First-principles data

Compound; Space group; Case; Method; Calculated band gap [eV]
AlAsSiSe; P3m1, no. 156; +2% [112̄0] uniaxial strain; HISS+SOC; 1.74
rubidium gold copper selenide (Rb₂AuCuSe₂); C2/m, no. 12; +2% [100] uniaxial strain; HSE; 2.31
Nb₄Ru₃Al intermetallic; P4/mmm, no. 123; -; AM05; 0.00
barium titanium tin oxide (Ba₂TiSnO₆); Fm3̄m, no. 225; -; HSE; 4.48